DFT results

According to r2SCAN+rVV10, Ba₃GeSe₄ (Pmn2₁) has a formation energy of -1.81 eV/atom.
According to DFT (r2SCAN), CoSiTi₄ (P4/mcc) has a formation energy of -0.40 eV/atom.
According to DFT (r2SCAN), TiAlSb (I4/mmm) has a formation energy of -0.38 eV/atom.
According to r2SCAN+rVV10, Cs2CeNi3S6 (Fmmm) has a formation energy of -1.20 eV/atom.
According to DFT (r2SCAN), Ga₇MgZn₂ (Cmmm) has a formation energy of 0.08 eV/atom.
At the r2SCAN+rVV10 level, CuMnNaTe₂ (P3m1) shows a formation energy of -0.59 eV/atom.
At the r2SCAN+rVV10 level, Rb5AuO2Te (P4/mmm) shows a formation energy of -1.18 eV/atom.
According to DFT (r2SCAN), Ca3Ag8 (Im-3m) has a formation energy of -0.21 eV/atom.